Computed values

LaZrSbO6 in P312, No. 149; r2SCAN (remark: doubtful); direction-averaged hole mass mh (harmonic mean) 2.117 m0